MgHf4OsRh4 in R-3m, #166 was studied in PBE, where its volume equals 17 Å³ per atom.